Computed values

Au1 Lu1 Si1 (P-6m2); r2SCAN; magnetic moment per atom: 0.0 μB/atom
Pa2Pd2Bi (P4/mbm); r²SCAN+rVV10; magnetic moment per atom: 0.0 μB/atom
B1 Rb1 S4 (C2/c); r²SCAN+rVV10; magnetic moment per atom: 0.0 μB/atom
Cr1 F4 Tl1 (P4/mmm); r2SCAN; magnetic moment per atom: 0.0 μB/atom